Computed values

Calculations on TiFePb (space group Cmcm) with DFT (PBEsol) yield a net spin moment of 0.00 Bohr magnetons per atom.
Calculations on MnCo2B4 (space group Immm) (spins up-up-down-down) with rMS-RPBEl yield a net spin moment of 0.00 Bohr magnetons per atom.
With DFT (r2SCAN), we obtain for FeNiF6 (space group R-3) (at 4 GPa) a net spin moment of 0.75 Bohr magnetons per atom.
When CoFe (Pm-3m) is measured, the saturation moment per atom is 2.4 μB (nearly complete atomic order). With DFT (LDA), we obtain for CoFe (space group C2/m) a net spin moment of 0.00 Bohr magnetons per atom.
With DFT (LDA), we obtain for TiRhCoCu (space group Pmmm) a net spin moment of 0.14 Bohr magnetons per atom.
With optB88-vdW, we obtain for Fe3Ni (space group Immm) (at 2 GPa) a net spin moment of 2.01 Bohr magnetons per atom.
Calculations on TiPt2Al4 (space group R-3m) with OFR2 yield a net spin moment of 0.12 Bohr magnetons per atom.
Calculations on URhIn (space group P-62m) (+1.5% biaxial strain in the (0001) plane, other dimensions held) with DFT (r2SCAN) yield a net spin moment of 0.78 Bohr magnetons per atom.
Calculations on MnTiF6 (space group Fm-3m) ((111) in-plane biaxial strain of -0.5%) with DFT (PBEsol) yield a net spin moment of 0.62 Bohr magnetons per atom.
Experimentally, unstrained VAu4 (I4/m) has a saturation moment per atom of 0.2 μB (0 K, approximate value, ordered alloy). Calculations on VAu4 (space group C2/m) ((001) in-plane biaxial strain of -2.4%) with hybrid DFT (HSE06) yield a net spin moment of 0.00 Bohr magnetons per atom.
With DFT (PBEsol), we obtain for Co3RuAg6Cu6 (space group Pm) a net spin moment of 0.33 Bohr magnetons per atom.
Calculations on Mn3Al2Si (space group Cmmm) with DFT (PBEsol) yield a net spin moment of 1.01 Bohr magnetons per atom.
With optB88-vdW, we obtain for NbCo2 (space group P63/mmc) a net spin moment of 0.01 Bohr magnetons per atom.
With TPSS, we obtain for BaLaFeTaO6 (space group Cm) a net spin moment of 0.00 Bohr magnetons per atom.
Calculations on Co3N (space group P6_322) ((11-20) biaxial strain, ε_∥ = -1.5%, ε_⊥ = 0) with vdW-DF2 yield a net spin moment of 0.44 Bohr magnetons per atom.
Calculations on VMnFeMg (space group P4_2/mmc) with r2SCAN-L (remark: doubtful) yield a net spin moment of 0.85 Bohr magnetons per atom.